YRuIrSi2 in I-4m2 / rev-vdW-DF2 / electronic DOS in a window of about ±0.4 eV centered on the Fermi energy: 0.349 states/eV per atom
Ti4CoNiAl5 in Pm / rVV10 / electronic DOS in a window of about ±0.4 eV centered on the Fermi energy: 0.661 states/eV per atom
TiZn<sub>6</sub> in R-3m, rhombohedral, neutral Ti-on-Zn antisite (next to 3 Ti and 8 Zn), 28-atom cell / HSE06 / electronic DOS in a window of about ±0.4 eV centered on the Fermi energy: 0.362 states/eV per atom
CuO in P4<sub>2</sub>/mmc, tetragonal, Ag atom occupying a Cu lattice site, 1 in 16 / BEEF-vdW / electronic DOS in a window of about ±0.4 eV centered on the Fermi energy: 0.553 states/eV per atom
Zr<sub>3</sub>C<sub>2</sub> in R-3m, rhombohedral / rev-vdW-DF2 / electronic DOS in a window of about ±0.4 eV centered on the Fermi energy: 0.540 states/eV per atom
Sr<sub>2</sub>PtNi<sub>3</sub>Sb<sub>4</sub> in P-4m2, tetragonal, neutral Sb monovacancy (site 1 of 3), 30-atom cell / r2SCAN / electronic DOS in a window of about ±0.4 eV centered on the Fermi energy: 0.565 states/eV per atom
MgTi2Rh3 in P4/mmm / SG4 / electronic DOS in a window of about ±0.4 eV centered on the Fermi energy: 0.764 states/eV per atom
Ti<sub>6</sub>Ga<sub>2</sub>C in P4/mmm, tetragonal, neutral interstitial C, 36-atom cell / PBEsol / electronic DOS in a window of about ±0.4 eV centered on the Fermi energy: 0.876 states/eV per atom